DFT results

compound & space group & system & method & result \\
\hline
uzonite (tetraarsenic pentasulfide) & - & Ga-on-As substitution (GaAs) & the study of a defect (r²SCAN+rVV10, against HSE06's band edges) & defect's formation energy in mid-gap, under the growth that favours it 1.08 eV \\
Sr$_3$GaGe$_3$ & No. 12 & - & r2SCAN & shear modulus 28 GPa; Young's modulus 69 GPa \\